Simulation summary

crystal, system, theory, remark, solute segregation energy from a bulk interstitial position in NiAl (negative for binding) [eV]
interstitial N at the coincidence interface of NiAl(110) with N-terminated wurtzite AlN(000-1), "minimum-energy interstitial site, 1 solute atom/0.93 nm², supercell matching 8:11 surface cells, rotation θ = 12.4°, ε(AlN) = 3.7%, -2.7%", r2SCAN, "not checked against measurements; an idealized interface, with no sites tried inside the AlN", -2.21